Calculated properties

Formula & System & Method & Remark & Activation energy for molecular desorption from the Arrhenius equation at 250 °C [eV] & log10 of the prefactor of molecular desorption in s⁻¹ at 250 °C & log10 k$_{des}$ (k$_{des}$ in s⁻¹) for desorption of the intact molecule at 150 °C & log10 k$_{des}$ (k$_{des}$ in s⁻¹) for desorption of the intact molecule at 250 °C & log10 k$_{des}$ (k$_{des}$ in s⁻¹) for desorption of the intact molecule at 350 °C \\
\hline
non-crystalline SiO$_{2}$ with 4.1 surface OH groups per square nanometer & Mo(CO)6 adsorbed on a full inhibitor layer of CF3COOH (bound by CF3COOH + OH* → C2O2F3* + H2O; 3.4 per nm²), 1.45 nm² of surface per supercell & transition-state theory on r²SCAN+rVV10 & not checked against measurements; one patch of a glass that a learned potential made; the slab has a lower form; with estimated vibrations & 0.51 & 16.4 & 10.4 & 11.5 & 12.3 \\